First-principles data

a free-standing (001) film of 8 cation layers cut from polar orthorhombic (Pca21) ZrO2, polar axis c, with 2 H2O taken up on each face per 27 Å² cell, faces named by its polarization as cut by r²SCAN+rVV10 (remark: not checked against measurements; the film left that phase as it relaxed, and what it became depends on the search) => mean bond length of O bound to 3 cations (at the polarization's negative face) 2.07 Å, mean Bader charge of O bound to 3 cations (at the polarization's negative face) -1.30 e, mean bond length of OH bound to 2 cations (at the polarization's negative face) 2.20 Å, mean Bader charge of OH bound to 2 cations (at the polarization's negative face) -0.70 e
amorphous form of InGaZnO4, O atom (bonded to 1 Ga and 2 Zn at 1.84 to 1.97 Å), non-defective cell, melt-quench realization 3 by LAK on r²SCAN geometries (remark: such values missed their lab check; a learned potential made the glass) => quadrupole coupling C_Q of ¹⁷O 4.76 MHz
a-SiO2 with an OH site density of 4.1 sites/nm², reaction SiMe3(NHSiMe3) → hmds* + H* (by N-H scission, opening one of the surface's Si-O bonds; SiMe3(NHSiMe3) = hexamethyldisilazane), 1.45 nm² surface unit cell by optB88-vdW//r²SCAN+rVV10 (remark: r2SCAN+rVV10 missed its lab check on barriers; one patch of a glass that a learned potential made; the slab has a lower form) => transition-state energy (relative to the separated reactants) -0.17 eV
amorphous indium gallium zinc oxide with an atomic ratio of In:Ga:Zn = 1:3:2, O atom (bonded to 1 In, 1 Ga and 1 Zn at 1.88 to 2.10 Å), non-defective cell, melt-quench realization 2 by HSE06 on r²SCAN geometries (remark: such values missed their lab check; a learned potential made the glass) => quadrupole coupling C_Q of ¹⁷O 5.42 MHz